Calculated properties

[GGA-PBEsol] TiO2 (rutile), (111) thin film with 25% of the strain needed to lattice-match WO2, C2/c structure, referred to ideal rutile axes a ≤ b (remark: not checked against measurements): a-axis length = 4.631 angstrom, lattice parameter b = 4.631 angstrom, c lattice parameter = 2.932 angstrom, formula unit volume Vfu = 31.44 Å3, maximum lattice angle deviation from 90° = 0.9 degrees
[ωB97X-D3(BJ)] gaseous SF3Cl, name: chlorotrifluorosulfur: maximum F-S-F angle = 173 degrees
[r2SCAN+rVV10] orthorhombic Pca2₁ ZrO2, epitaxially strained to the (001) plane of the polar phase at +3% biaxial strain, in its own lowest-energy orientation: crystal volume per cation-sublattice site = 35.16 Å3, mean biaxial stress (tension positive) = 9.0 GPa
[r2SCAN ΔSCF] a-InGaZnO (In:Ga:Zn = 4:2:3), nearest metal to an H on metal at interstitial H (charge -1) (remark: not checked against measurements; a learned potential made the glass; some sites include a lasting rearrangement of the glass; most sites probably have a lower form): 1σ scatter in ΔEB(In 3d) over 14 sites where the atom is In = 0.20 eV, 1σ scatter in ΔEB(Zn 2p) over 7 sites where the atom is Zn = 0.18 eV
[r2SCAN+rVV10//rev-vdW-DF2] reaction Ru(dmpd)2(g) + 28 H2O(g) → Ru(s) + 14 CO2(g) + 39 H2(g), dmpd: 2,4-dimethylpentadienyl (remark: this method missed its lab check, putting depositions too far uphill): ΔE_elec of reaction = 16.92 eV, reaction free energy ΔG(T = 200 °C, pi = 1 bar for each gas) = -2.45 eV, reaction free energy ΔG(T = 300 °C, pi = 1 bar for each gas) = -5.04 eV, reaction free energy ΔG(T = 400 °C, pi = 1 bar for each gas) = -7.74 eV
[RPBE on rescaled rev-vdW-DF2 geometries] subsurface C_i beneath Ni/Si-terminated NiSi(111), axes b < a < c, 1.3 C atoms/nm², most stable site up to 2.15 Å deep (remark: the same calculation in rev-vdW-DF2 missed its lab check on pure metals; a host atom moved far off its site): reaction energy for CH4(g) → C(absorbed) + 2 H2(g) (negative if exothermic) = 3.26 eV, ΔE vs. C(ads) = 1.04 eV
[r²SCAN] Nb7Ru6B8 (P6/m), r2SCAN structure: ballistic-limit conductance per cross-sectional area, current crossing the (0001) plane = 0.472 ×10¹⁵ S/m², ballistic-limit conductance per cross-sectional area, current crossing the (10-10) plane = 0.218 ×10¹⁵ S/m², ballistic-limit conductance per cross-sectional area, current crossing the (11-20) plane = 0.215 ×10¹⁵ S/m², ballistic-limit conductance per cross-sectional area, current crossing the (10-11) plane = 0.452 ×10¹⁵ S/m²
[ωB97M-V/SMD//B3LYP-D4] Ge-H cleavage reaction between F⁻(aq) and the Ge(SiH3)(OH)2-H cluster model of SiGe, 3 additional explicit water molecules, 1 M etchant, associative mechanism (remark: this method missed its lab check): Gibbs energy change ΔG for forming the prereaction complex from the separated reactants at 25 °C = 26.2 kJ/mol, G(TS1) − G(separated reactants) for Ge–F formation at 25 °C = 43.9 kJ/mol, ΔG for forming the first intermediate, an adduct, from the separate reactants at 25 °C = 36.9 kJ/mol, ΔG(IM2) relative to isolated reactants (bond cleaved, new group on central atom, T = 25 °C) = 132.9 kJ/mol, G(product complex) − G(separated reactants) at 25 °C = 4.3 kJ/mol
[PBE0-D3(BJ)] gaseous BCl3(NH2Me): total dipole moment = 6.28 D, ε_HOMO = -8.01 eV, calculated ε_LUMO − ε_HOMO = 7.18 eV, zero-point vibrational correction = 203.3 kJ/mol, standard molar entropy S°_m(298 K) = 366 J/(mol K), harmonic IR peak position of the most intense band = 869 cm⁻¹
[r²SCAN] Ga2O3 in the amorphous state, O atom (bonded to 3 Ga; 3.62 Å from the defect) at an O vacancy (charge 0; the missing O was bonded to 3 Ga; nearest metals Ga at 1.6 Å, Ga at 1.6 Å, Ga at 3.0 Å, Ga at 3.1 Å and Ga at 3.8 Å) (remark: such values missed their lab check; a learned potential made the glass): electric quadrupole coupling constant C_Q of the O-17 nucleus = 4.00 MHz, ηQ = 0.69
[r2SCAN + Boltzmann transport with a constant relaxation time] Y2Al (Pnma), after r2SCAN structural relaxation, unit cell with b < a < c (remark: this method missed its lab check on Hall coefficients for a constant mean free path): low-field Hall coefficient R0 for H ∥ a at T = 295 K = 0.367 ×10⁻¹⁰ m³/C, ordinary RH at 295 K (H ∥ b, low-field limit, negative if electron-like) = 1.80 ×10⁻¹⁰ m³/C, ordinary Hall coefficient R0 in the low-field limit (T = 295 K, H ∥ c, negative for electrons) = -9.62 ×10⁻¹⁰ m³/C, direction-averaged ordinary low-field Hall coefficient RH at 295 K (negative for electrons) = -2.49 ×10⁻¹⁰ m³/C
[r2SCAN-D4//ωB97X-D3(BJ)] gaseous NbMe2⁺, triplet, cation of: dimethylniobium (remark: the singlet is spin-contaminated, so the true gap is probably about twice this): ΔE(triplet → singlet) excluding zero-point energy = 0.30 eV
[GGA-PBEsol] NiSi2 (Fm-3m), substitutional arsenic on the silicon site (remark: not checked against measurements): principal value of the isotropic elastic dipole tensor, P (positive = expansive) = 5.1 eV
[r2SCAN+rVV10] Si36O75H6 model of amorphous SiO2 with a 1:6 OH-to-Si ratio, reaction Si-OH + HCl → Si-Cl + H2O of one molecule with one Si-OH bond, cleavage of one 1.61 Å bond chosen for a low-lying transition state, between an attacked Si bonded to 4 O and a leaving O bonded to 1 H and 1 Si with a bond angle of 125° (remark: this method missed its lab check on reaction energies; the glass is a bond-switching model): energy of reaction (referenced to the free gas and pristine glass, with the byproduct desorbed to the gas phase, negative when favorable) = 0.38 eV
[ωB97M-V/SMD//B3LYP-D4] aqueous-phase F⁻ attack that cleaves the Si–N bond of the SiN_x model cluster Si(OH)3-NHSiH3, 1 further explicit water, etchant at 1 mol/L, associative path (remark: this method missed its lab check; with so few waters the separated reactants lie too high, so the etchant seems too reactive): relative electronic energy of the pre-reactive complex (separated reactants set to zero) = -61.1 kJ/mol, electronic energy of the first saddle point (Si–F bond formation) measured from the separated reactants = -53.0 kJ/mol, relative electronic energy of the first intermediate (adduct, separated reactants = 0) = -67.8 kJ/mol, electronic energy of the second transition state (hydrogen transfer) with respect to the isolated reactants = -19.3 kJ/mol, relative electronic energy of the second intermediate (adduct, separated reactants set to zero) = -24.5 kJ/mol, electronic energy of transition state 3, where the silicon–nitrogen bond breaks and hydrogen is transferred, relative to infinitely separated reactants = -21.3 kJ/mol
[r²SCAN] a-InGaZnO (In:Ga:Zn = 3:1:2), O atom (bonded to 2 In and 2 Zn; 3.77 Å from the defect) at interstitial H (charge +1; as a hydroxyl; nearest metals In at 2.6 Å, In at 2.6 Å, In at 2.7 Å, Ga at 2.8 Å and Ga at 2.9 Å) (remark: not checked against measurements; a learned potential made the glass; without the cell's charged background, about 0.2 eV higher per unit of positive charge; with the core hole its sign may differ): initial-state O 1s core-level binding energy shift relative to the O average in the defect-free film = 0.28 eV, O 1s binding energy shift without final-state effects, relative to the same atom in the absence of the defect = 0.17 eV